Calculated properties

HSE06 hybrid DFT predicts that Sn2Ge2SeSTe2 (Pc) (2 + 2 superlattice) has an average distance from Se to its 6 nearest neighbors of 2.956 angstrom and an average distance from S to its 6 nearest neighbors of 2.930 angstrom. r2SCAN meta-GGA predicts that MgCdTeSe (Cm) ((4,4) superlattice) has an average distance from Se to its 6 nearest neighbors of 2.844 angstrom and an average distance from Te to its 6 nearest neighbors of 2.982 angstrom. r2SCAN meta-GGA predicts that Pb$_2$CdSnSe$_2$S$_2$ (P2/m) ((2,2) superlattice) has an average distance from Se to its 6 nearest neighbors of 2.995 angstrom and an average distance from S to its 6 nearest neighbors of 2.918 angstrom.